Task: estimate the WC+SOC result for SnGeSi [No. 164].
Answer: density of states N(E) averaged over approximately EF ± 0.2 eV 0.048 states/eV per atom

Task: estimate the SOGGA11 result for SrHfCu₄Al₂ [No. 187].
Answer: E_form -0.24 eV/atom

Task: estimate the r²SCAN result for Zn₂ScPd₂ [No. 12] (on the lattice of Mg2ScPd2) (remark: without LO-TO splitting).
Answer: top zone-centre optical mode 183 cm⁻¹

Q: What does MACE-MPA-0 (machine-learned potential) give for SrMg2Si2O7 [Imm2]?
A: The E_form is -2.87 eV/atom.